Calculations on YRu3Si2 [P6/mmm] (-1.5% biaxial strain parallel to (11-20)) with PBE yield a theoretical bandgap of 0.00 eV. With HSE06, we obtain for a 2D sheet of MoSe2 a theoretical bandgap of 2.06 eV.